DFT results

Task: estimate the ωB97M-V//PBE0-D3(BJ) in PySCF result for the gas-phase reaction ReCp(CO)2(CNMe) → ReCp(CO)2 + CNMe (CNMe: methyl isocyanide) (remark: not checked against measurements).
Answer: bond dissociation enthalpy at 298 K 266.1 kJ/mol

Task: estimate the PBEsol on HSE06 geometries result for the point defect Cu_Hf in monoclinic HfO2 (P2_1/c) (charge -2, spin 1/2, about C1 symmetry, nucleus: O with 1 Cu at 1.91 Å and 2 Hf at 1.99 to 2.09 Å, 1.91 Å from the atom with the most spin).
Answer: isotropic ¹⁷O hyperfine coupling a -41.6 MHz, axial ¹⁷O hyperfine coupling b (A∥ = a + 2b) -13.6 MHz, quadrupole coupling eQVzz/h of ¹⁷O -2.96 MHz and net spin on the atom (in its Voronoi cell) 0.083 electrons

Task: estimate the HSE06 on r2SCAN+rVV10 geometries result for an unsupported (100) thin film of brookite-phase TiO2 with 5 cation layers (indexed on a 9.2 × 5.4 × 5.1 Å cell, bare) (remark: not checked against measurements).
Answer: surface energy (mean of both faces) 1.02 J/m² and magnitude of the difference between its faces' vacuum levels 0.16 eV

Task: estimate the RPBE//rev-vdW-DF2 result for the reaction HI* + F* → HF* + I* on Ru(0001) (remark: not checked against measurements).
Answer: reaction energy (each species adsorbed separately) -1.67 eV

Q: What does r2SCAN+rVV10//rev-vdW-DF2 give for the reaction Ti(CH3CH(CH2)CH3)Br3* + H* → TiBr3* + CH3CH(CH3)CH3* on Al-terminated γ-TiAl(110) (remark: the same calculation in rev-vdW-DF2 missed its lab check; a much lower path may exist; the slab's lower magnetic state isn't used)?
A: The activation barrier from the separately adsorbed reactants is 1.34 eV.

Task: estimate the transition-state theory on optB88-vdW//r2SCAN+rVV10 result for the reaction [C4H11N]* + MoO2Cl2 → [C4H11N]·MoO2Cl2 at a full inhibitor layer of butylamine (bound by BuNH2 → C4H11N*; 1.7 per nm²) on amorphous Si3N4 with 4.3 NH2 and 4.3 NH per nm² (1.16 nm² cell, gas at 10 Pa) (remark: not checked against measurements; its edge-sharing tetrahedra may be unusually reactive; one patch of a glass that a learned potential made; the slab has a lower form; with estimated vibrations).
Answer: Arrhenius activation energy of desorption of the gaseous product (400 °C) 1.32 eV and log10 of the rate constant of desorption of the gaseous product in s⁻¹ (400 °C) 8.8

Q: What does harmonic transition-state theory on optB88-vdW//rev-vdW-DF2 give for splitting of Ir(C2H4)Cl2* into co-products IrCl2* and C2H4* on the (111) face of iridium (remark: the same calculation in rev-vdW-DF2 missed its lab check on barriers)?
A: The log10 of the forward rate constant in s⁻¹ (200 °C) is 8.1, the log10 of the forward rate constant in s⁻¹ (300 °C) is 8.9 and the log10 of the forward rate constant in s⁻¹ (400 °C) is 9.4.

Q: What does scalar-relativistic PBE0 give for a single gas-phase pair of neutral Li and Mo atoms (lowest electronic state found, spin-unrestricted) (remark: unlike r2SCAN's)?
A: The net number of unpaired spins (1.1 Å apart) is 1.

Q: What does r2SCAN on HSE06 geometries give for the point defect Va_Si in sinoite (N2OSi2) (charge -1, spin 1/2, about C1 symmetry, nucleus: O with 2 Si at 1.63 to 1.81 Å, 3.05 Å from the atom with the most spin) (remark: this charge is never the stable one)?
A: The quadrupole coupling eQVzz/h of ¹⁷O is -5.98 MHz and the net spin on the atom (in its Voronoi cell) is 0.016 electrons.

Task: estimate the PBE0-D3(BJ)//ωB97X-D3(BJ) result for the gas-phase dissociative ionization e⁻ + PGMEA → CH3OCH2CH(O)CH3⁺ (rearranged) + CH3CO + 2 e⁻ (parent molecule: 1-methoxy-2-propyl acetate).
Answer: thermochemical threshold energy at 0 K 9.80 eV

Task: estimate the rev-vdW-DF2//r2SCAN+rVV10 result for the reaction [C2H5O]* + Hf(MeCp)2Me(OMe) → Me* + [C2H5O]Hf(MeCp)2(OMe) (Hf(MeCp)2Me(OMe) = methoxo(methyl)bis(methylcyclopentadienyl)hafnium) at a full inhibitor layer of ethanol (bound by EtOH → C2H5O* + ½ H2; 4.7 per nm²) on pristine Cu(111) (1.48 nm² cell) (remark: not checked against measurements).
Answer: reaction energy (from the separated reactants to the adsorbed products) -1.02 eV

Task: estimate the LDA on r2SCAN+rVV10 geometries result for Si dopant on the Hf site at the 180° (010) domain wall in orthorhombic Pca2_1 HfO2 (with the tetragonal pattern kept and the polar layers in register, at -1% biaxial strain across the polar axis, charge 0, defect at (0, 0, 0) of the non-polar parent's cell, one defect per 53 Å² of wall) (remark: not checked against measurements).
Answer: size of its energy difference between the two domains 0.000 eV

Task: estimate the harmonic transition-state theory on r2SCAN+rVV10//rev-vdW-DF2 result for loss of hydrogen to the surface, cyclo[C(CH2CH3)(SiH2)CHCHCHCH]* → cyclo[C(CH2CH3)(SiH)CHCHCHCH]* + H*, on Ni-terminated δ-Ni2Si(100) (axes b < a < c) (remark: the same calculation in rev-vdW-DF2 missed its lab check on barriers).
Answer: log10 of the forward rate constant in s⁻¹ (200 °C) 11.9, log10 of the forward rate constant in s⁻¹ (300 °C) 12.2, log10 of the forward rate constant in s⁻¹ (400 °C) 12.4 and log10 of the backward rate constant in s⁻¹ (300 °C, per site at unit coverages) 11.4

Task: estimate the B2GP-PLYP-D3(BJ)//ωB97X-D3(BJ) result for the gas-phase dissociative ionization e⁻ + BCl2(StBu) → BCl(StBu) + Cl⁺ + 2 e⁻ (remark: not checked against measurements).
Answer: thermochemical threshold energy at 0 K 17.76 eV

Q: What does DFT (LDA) give for calcium-doped wurtzite Zn0.67Mg0.33O (8.33% of cation sites) (stress-free, one quasi-random Zn28Mg16Ca4O48 cell, single domain) (remark: the same calculation in r2SCAN+rVV10 missed its lab check)?
A: The piezoelectric constant d33 is 22.2 pm/V, the piezoelectric constant d31 is -9.6 pm/V, the piezoelectric constant d15 is -11.6 pm/V and the piezoelectric constant d33,f of a clamped film (along c) is 9.68 pm/V.

Q: What does DFT-r2SCAN give for an O atom (bonded to 3 In; to 3 In and 1 Zn without the defect; 1.82 Å from the defect) at an O vacancy (charge +2; the missing O was bonded to 2 In and 1 Zn; nearest metals In at 2.0 Å, In at 2.1 Å, Zn at 2.3 Å, Ga at 3.1 Å and Zn at 3.2 Å) in amorphous InGaZnO4 with a low mass density of 5.24 g cm⁻³ (remark: such values missed their lab check; a learned potential made the glass; includes a lasting rearrangement of the glass)?
A: The quadrupole coupling C_Q of ¹⁷O is 4.91 MHz and the field-gradient asymmetry η is 0.13.